Simulation summary

tetragonal Rb2PdF5 (P4/mmm) was studied in r²SCAN, where its shear elastic modulus equals 13.0 GPa, its E equals 33.1 GPa, its Poisson coefficient equals 0.27, its calculated density equals 4.00 g/cm³, its K equals 21.1 GPa and its universal elastic anisotropy index equals 2.8. Within r²SCAN+rVV10 shifted to the HSE06 gap, cubic KBaHgAs (F-43m) is found to have a n(0) of 3.72, an ε_inf of 13.8, a refractive index at 589 nm of 3.62, a threshold energy for direct absorption of 1 per micrometer of 1.55 eV, a theoretical energy difference ΔE (absorption onset minus band gap) of 0.44 eV and a threshold energy for direct absorption of 10 per micrometer of 1.55 eV. Within r²SCAN+rVV10, monoclinic Y4RuCl4 (C2/c) is found to have an energy spacing of the two uppermost valence bands of 0.02 eV. Within r²SCAN+U, orthorhombic NaCu5O2(SeO3)2Cl3 (Pnma) is found to have a Se–O nearest-neighbor distance of 1.68 Å, a Cu–O nearest-neighbor distance of 1.87 Å, a Cu–Cl nearest-neighbor distance of 2.22 Å, a Na–O nearest-neighbor distance of 2.51 Å and a Na–Cl nearest-neighbor distance of 2.70 Å. Within r²SCAN, orthorhombic CaAu2 (Imma) (remark: metallic, and in good metals electrons carry most of the heat) is found to have an electronic thermal conductivity from the Wiedemann–Franz law at 300 K of 56 W/m-K, a B/G of 4.76, a longitudinal sound velocity vL of 3.01 km/s, a transverse speed of sound of 1.22 km/s, an average sound speed v_avg of 1.38 km/s, a T_Debye of 146 K and an amorphous limit of the lattice thermal conductivity of 0.38 W/m-K. tetragonal Rh4Zn3Si (I4/mmm) was studied in r²SCAN, where its imaginary part of the interband dielectric function at 3 eV equals 12 and its imaginary part of the interband dielectric function at 5 eV equals 4.7. Within r²SCAN, orthorhombic NaPdHg (Imma) is found to have a bandwidth of hyperbolic dispersion of 0.00 eV and an average interband ε₂ between 800 and 2500 nm of 23. Within HSE06, rhombohedral Ga2PaBr6 (R-3) is found to have a theoretical energy gap of 3.10 eV. Within GW (G0W0@r²SCAN), rhombohedral Sr3CdPtO6 (R-3c) is found to have a theoretical energy gap of 3.99 eV. Within r²SCAN+rVV10, orthorhombic Cs2In2Br5 (Ima2) is found to have a volume per atom of 40.6 Å^3/atom. tetragonal Rb2InBr5 (I4mm) was studied in r²SCAN+rVV10, where its magnitude of the In quadrupole coupling constant equals 77.3 MHz and its maximum indium nuclear quadrupole resonance (NQR) frequency equals 12.9 MHz. Within HSE06, trigonal ScAlWO6 (P-31c) is found to have a theoretical energy gap of 4.38 eV. Within r²SCAN+U shifted to the HSE06 gap, trigonal Tl3SrNi2F9 (P-3m1) is found to have a threshold energy for direct absorption of 1 per micrometer of 5.20 eV, a theoretical energy difference ΔE (absorption onset minus band gap) of 0.14 eV, a threshold energy for direct absorption of 10 per micrometer of 5.49 eV, an α_dir(589 nm) of 0.00 per μm and an ideal solar conversion efficiency of a 0.5 micron thick PV cell without phonon-assisted absorption of 0.0 %. Within r²SCAN, monoclinic NaAuS2 (P2_1/c) is found to have an occupation n_5d per Au atom of 9.1, an Au 5d-band center vs. VBM (occupied states) of -4.12 eV, an occupation n_3p per S atom of 4.8 and a S 3p-band center vs. VBM (occupied states) of -2.15 eV. monoclinic K3PaPu2Se6 (C2/m) was studied in r²SCAN+rVV10, where its μ_0M_s equals 0.39 T and its P(EF) equals 100 %. monoclinic Tl2Mn2InSe6 (C2/m) was studied in r²SCAN+rVV10, where its occupied In 5s band center relative to the Fermi level equals -6.40 eV, its occupation n_5p per In atom equals 1.6, its occupation n_4p per Se atom equals 4.6 and its occupied Se 4p band center relative to the Fermi level equals -2.92 eV.